compound  space group  case  functional  remark  result
BiSb3Te6  -  neutral Te vacancy (V_Te) (site 6 of 6) in a sheet, relative to the pure elements, supercell of 20 atoms  PET-OMat-S (machine-learned potential)  -  formation energy 1.3 eV
HfZrNbN3  Imm2  -  LDA  doubtful: it includes the strain energy of another functional's geometry  formation energy -1.9 eV per atom
Ga2TeSe  R3m  -  revPBE+D3(BJ)  -  electron effective mass 0.09 electron masses
hexagonal MoSSe  P6_3mc  ultrathin sheet, 2-layer stack  HSE06@PBE  doubtful  ionization energy 6.0 eV
NbMoW  P-3m1  -  GGA-PBEsol  -  density of states within about 0.4 eV of the Fermi level 0.541 states/eV per atom
trigonal Mg3SSeTe  P3m1  -  PBE0@PBE  -  calculated band gap 2.9 eV
4Hb-TaSe2  P63/mmc  sheet, 4 layers  r2SCAN+D3(BJ)  -  mean distance to the nearest neighbour 2.592 Å; height between the outermost atoms 22.24 Å; mean spacing of the layers 6.314 Å
Al8As7Sb  C2  Sn substituting for As (site 1 of 4), 3.57% Sn  B3LYP  -  calculated widest gap near the Fermi level 1.238 eV; calculated gap between filled and empty levels 0.989 eV; net spin moment of the cell 1 μB; largest spin moment on one atom 0.196 μB
ThCu2Ge2  I4/mmm  (100) surface, 4.1 Å film  GGA-PBEsol  -  density of states within about 0.2 eV of the Fermi level 0.645 states/eV per atom
rhombohedral IrCu (11-20)  R-3m  film 6.7 angstroms in thickness  GGA-PBEsol  -  calculated band gap 0.0 eV
trigonal Cd2SSe (11-20)  P3m1  film 8.4 angstroms in thickness  HSE  -  calculated band gap 2.7 eV
orthorhombic MnAs (001)  Pnma  film 8.9 angstroms in thickness  GGA-PBEsol  -  mean distance to the nearest neighbour 2.364 Å; distance between the film's outermost nuclei 8.204 Å; shortest distance between two atoms 2.303 Å